Simulation summary

Task: estimate the DFT (PBEsol) result for MgLaSn (I4/mmm).
Answer: elastic stiffness c33 112.0 GPa, elastic stiffness c44 25.02 GPa, Poisson's ratio from the Hill-averaged bulk and shear moduli 0.241, v_L (polycrystal) 4.235 km/s, polycrystalline transverse sound velocity 2.474 km/s and Debye temperature Θ_D from the average sound velocity 269.3 K

Q: What does DFT (r2SCAN) give for CdZnSi2As4 (No. 82)?
A: The elastic stiffness c33 is 103.5 GPa, the elastic stiffness c44 is 54.31 GPa, the Poisson's ratio from the Hill-averaged bulk and shear moduli is 0.262, the v_L (polycrystal) is 5.090 km/s, the polycrystalline transverse sound velocity is 2.891 km/s and the Debye temperature Θ_D from the average sound velocity is 337.9 K.

Q: What does HSE06+D3(BJ) give for Zr3S2Te4 (No. 156)?
A: The elastic stiffness c33 is 62.63 GPa, the elastic stiffness c44 is 21.82 GPa and the Poisson's ratio from the Hill-averaged bulk and shear moduli is 0.203.

Q: What does DFT (PBEsol) give for ZrTa2Al4 (I4/mmm)?
A: The elastic stiffness c33 is 273.6 GPa, the elastic stiffness c44 is 93.37 GPa, the Poisson's ratio from the Hill-averaged bulk and shear moduli is 0.226, the v_L (polycrystal) is 5.917 km/s, the polycrystalline transverse sound velocity is 3.522 km/s and the Debye temperature Θ_D from the average sound velocity is 449.6 K.

Task: estimate the DFT (r2SCAN) result for Ti3Nb3GeSi2 (No. 189).
Answer: elastic stiffness c33 250.4 GPa, elastic stiffness c44 105.5 GPa, Poisson's ratio from the Hill-averaged bulk and shear moduli 0.279, v_L (polycrystal) 6.820 km/s, polycrystalline transverse sound velocity 3.775 km/s and Debye temperature Θ_D from the average sound velocity 496.4 K

Q: What does DFT (PBEsol) give for Nb2Ni3Al (No. 194)?
A: The elastic stiffness c33 is 374.8 GPa, the elastic stiffness c44 is 79.44 GPa, the maximum zone-centre phonon frequency ω_max of the modelled cell is 430.9 1/cm, the Poisson's ratio from the Hill-averaged bulk and shear moduli is 0.292, the v_L (polycrystal) is 6.425 km/s and the polycrystalline transverse sound velocity is 3.484 km/s.

Q: What does DFT (PBEsol) give for MoRh3Zn2 (No. 123)?
A: The elastic stiffness c33 is 257.9 GPa, the elastic stiffness c44 is 144.1 GPa, the Poisson's ratio from the Hill-averaged bulk and shear moduli is 0.307, the v_L (polycrystal) is 5.734 km/s, the polycrystalline transverse sound velocity is 3.027 km/s and the Debye temperature Θ_D from the average sound velocity is 422.7 K.

Q: What does DFT (PBEsol) give for RaCd2Sb2 (P-3m1)?
A: The elastic stiffness c33 is 66.29 GPa, the elastic stiffness c44 is 7.00 GPa, the Poisson's ratio from the Hill-averaged bulk and shear moduli is 0.344, the v_L (polycrystal) is 2.902 km/s, the polycrystalline transverse sound velocity is 1.416 km/s and the Debye temperature Θ_D from the average sound velocity is 148.1 K.

Q: What does DFT (PBEsol) give for Sc5Bi4Te (No. 87)?
A: The elastic stiffness c33 is 155.9 GPa, the elastic stiffness c44 is 22.69 GPa, the Poisson's ratio from the Hill-averaged bulk and shear moduli is 0.271, the v_L (polycrystal) is 3.854 km/s, the polycrystalline transverse sound velocity is 2.161 km/s and the Debye temperature Θ_D from the average sound velocity is 242.2 K.

Task: estimate the DFT (PBEsol) result for ZrNb4Mn5 (P4/mmm).
Answer: elastic stiffness c33 414.7 GPa, elastic stiffness c44 56.73 GPa, Poisson's ratio from the Hill-averaged bulk and shear moduli 0.328, v_L (polycrystal) 6.236 km/s, polycrystalline transverse sound velocity 3.157 km/s and Debye temperature Θ_D from the average sound velocity 435.3 K

Q: What does DFT (PBEsol) give for BaTi4S8 (No. 166)?
A: The elastic stiffness c33 is 65.46 GPa, the elastic stiffness c44 is 17.02 GPa and the Poisson's ratio from the Hill-averaged bulk and shear moduli is 0.244.

Q: What does DFT (PBEsol) give for Y6NiSi2 (No. 189)?
A: The elastic stiffness c33 is 90.95 GPa, the elastic stiffness c44 is 43.56 GPa, the Poisson's ratio from the Hill-averaged bulk and shear moduli is 0.317, the v_L (polycrystal) is 4.560 km/s, the polycrystalline transverse sound velocity is 2.359 km/s and the Debye temperature Θ_D from the average sound velocity is 274.0 K.